| compound | symmetry | theory | result |
|---|---|---|---|
| BaLa2Ti3O10 | Cmcm | DFT (r2SCAN) | mean Bader charge (Ba) 1.64 e; mean Bader charge (La) 2.17 e; mean Bader charge (Ti) 2.31 e; mean Bader charge (O) -1.29 e |
| As2CeCo2 | I4/mmm | DFT (r2SCAN) | mean Bader charge (Ce) 1.51 e; mean Bader charge (Co) -0.01 e; mean Bader charge (As) -0.75 e |
| C10H15N5O4 | P21 | r2SCAN+rVV10 | mean Bader charge (C) 0.73 e; mean Bader charge (H) 0.27 e; mean Bader charge (O) -1.20 e; mean Bader charge (N) -1.32 e |
| Al$_{6}$Ge$_{5}$ | No. 167 | DFT (r2SCAN) | mean Bader charge (Al) 1.68 e; mean Bader charge (Ge) -2.01 e |